When cubic double perovskite strontium nickel tungstate (external pressure of 2 GPa) is calculated with r2SCAN (remark: doubtful), the CBM effective mass is 0.79 mₑ.
We ran PET-OMat-S (machine-learned potential) on Mn2Ag4GaSn (#166) and found that its cell volume per atom is 17.6 Å³/atom.
When L10 TiGa ((001) in-plane biaxial strain of +2.4%) is calculated with SCAN (remark: without LO-TO splitting), the ω_max(Γ) is 232 1/cm.
When MoSeTe (#164) ((0001) in-plane biaxial strain of +2%) is calculated with PBE+D3(BJ), the a-axis length is 3.454 Å, the c is 13.11 Å, the density is 7.417 g/cm³, the mean nearest-neighbour (NN) spacing is 2.611 Å, the minimum first-shell distance around Te is 2.718 Å and the longest Te bond length in the first coordination shell is 2.718 Å.
We ran PBE on Si4CGe3 (#6) (+1.2% uniaxial deformation along [001]) and found that its strain-induced change in total energy is 1.669 meV per atom and its uniaxial normal stress (compression negative) is 2.442 GPa.
When zinc-blende GaP (F-43m) is calculated with PBE0@PBE, the calculated energy band gap is 2.92 eV. Measurements on GaP (F-43m) find a band gap of 2.26 eV (zinc blende, indirect).
We ran PBE on ZrGa2-type TiAl2 (+2.4% uniaxial deformation along [100]) and found that its min. optical phonon freq. at Γ (imag. as negative) is 198.4 1/cm.
We ran r2SCAN on Si5C3Ge2 (#119) (+1.2% uniaxial deformation along [001]) and found that its DOS within ~0.2 eV of EF is 0.207 states/eV per atom.